DFT results

r2SCAN ΔSCF on r2SCAN+rVV10 geometries gives a surface W atom (bonded to 10 W, and to O and C of the adsorbate; 0.1 Å above the adsorbate-free surface's top heavy atom; one of 5 alike) beside the adsorbed product of the step W(CO)5* → W(CO)4* + CO* (earlier: W(CO)6 dissociates at its bond to CO) on clean W(110) (coverage 0.88 × 10¹⁴ cm⁻²) (remark: its lab check passed, but had no case like this; the product may have lower forms) a core-level W 4f7/2 binding energy (from the Fermi level, calibrated to one measured line) of 31.56 eV, a core-level W 4f7/2 binding-energy shift (relative to the substrate's own line) of 0.17 eV, an initial-state part of the W 4f7/2 shift (relative to the substrate's own line) of 0.28 eV and a final-state (screening) part of the W 4f7/2 shift (relative to the substrate's own line) of -0.11 eV.